Simulation summary

otherwise H-covered Si(001)-2×1, band of the wag of SiH2 bonded to Ge and Si (one mode per cell) at the reacting site after the step Si2H6(g) → Si2H5* + H* (at the two atoms of one dimer (bare Si and bare Ge)), 2.4 nm² cell
functional: r²SCAN+rVV10
remark: the product may have lower forms
share of the named motion in the band: 66 %

(101)-oriented alpha-cristobalite SiO2 with 4.9 surface NH2 sites per nm², band of the twist of NH2 bonded to Hf and Si (mixed with the rock of NH2 bonded to Hf and Si; one mode per cell) at the reacting site after the step N-H* + Hf(NEtMe)4 → N-Hf(NEtMe)3* + HNEtMe, cell area 1.6 nm²
functional: r²SCAN+rVV10
remark: one of several forms of this termination; the product may have lower forms
share of the named motion in the band: 63 %

β-Si3N4(0001) with 6.0 NH2 and 6.0 NH per nm², band of the rock of CH3 bonded to N (the highest in wavenumber of 3 such; 3 modes per cell) at the reacting site after the step N-H* + Hf(NMe2)4 → N-Hf(NMe2)3* + HNMe2, 1.5 nm² cell
functional: r²SCAN+rVV10
remark: the product may have lower forms
share of the named motion in the band: 70 %

hydroxylated α-Al2O3(0001), with 15.3 bridging OH per nm², band of the wag of SiH2 bonded to Cl and O (mixed with the scissor of SiH2 bonded to Cl and O; bend of OH bonded to two Al; one mode per cell) at the reacting site after the step O-H* + SiH2Cl2 → O-SiH2Cl* + HCl, 1.4 nm² cell
functional: r²SCAN+rVV10
remark: the product may have lower forms
share of the named motion in the band: 45 %

hydroxylated monoclinic HfO2(-111) with terminal and bridging OH densities of 2.3 and 2.3 nm⁻² respectively, band of the bend of OH bonded to Hf (one mode per cell) at the reacting site before the step O-H* + SiMe3(NMe2) → O-SiMe3* + HNMe2, cell area 1.3 nm²
functional: r²SCAN+rVV10
share of the named motion in the band: 78 %